fluorinated m-HfO₂(1̄11) slab with 18.3 F atoms per nm² of surface, surface O atom (bonded to 2 Hf; 3.5 Å below the adsorbate-free surface's top heavy atom) beside intact adsorbed Si(OEt)4, adsorbed at an areal density of 0.76/nm²; r2SCAN+rVV10 (remark: the surface is metastable, as it has a lower form; a bond of the surface opens); shortest bond length O-Hf: 1.92 Å; longest bond length O-Hf: 1.99 Å